BeZnSe2 (Pna21) by PBEsol -> static k value 9.0
AgLiS (Pmn2$_{1}$, No. 31) by r2SCAN+D3(BJ) -> static k value 11.3
SnGe$_{2}$S$_{6}$ (C2/c, No. 15), at the lattice parameters of SnGe$_{2}$Se$_{6}$ by PBEsol -> static k value 9.4
ordered Rb$_{0.5}$K$_{0.5}$SbF$_{4}$ (C2, No. 5) by PBEsol -> static k value 8.6
BiGa$_{2}$Rh$_{4}$Ta$_{4}$Sb (I$\bar{4}$, No. 82) by PBEsol (remark: doubtful) -> static k value 29.0
CsHS (P2$_{1}$/m, No. 11), biaxially strained by +1% in the (010) plane by PBEsol -> static k value 12.3
BaSrMgMoO6 (F-43m) by r2SCAN -> static k value 27.8
Sr$_{2}$SeH$_{2}$ (I4/mmm, No. 139), strained +6.75% in shear between [110] and [001] by r2SCAN+D3(BJ) -> static k value 12.0
Ta$_{2}$CaO$_{6}$ (C2/m, No. 12) by r2SCAN+D3(BJ)-ATM -> static k value 12.6 [experiment: Ta2CaO6 (phase not stated): static permittivity 21.2 (ceramic, sintered at 1600 C)]
LaAuS2O (P21) by PBEsol (remark: doubtful) -> static k value 12.7
ZrBi$_{2}$CaO$_{6}$ (R3, No. 146), at 1.5 GPa by PBEsol -> static k value 36.6
ZnHgCdS$_{3}$ (Cm, No. 8) by PBEsol (remark: doubtful) -> static k value 12.9